We ran GGA-PBEsol on LaGaAs (I-4m2) and found that its formation enthalpy is -0.88 eV/atom.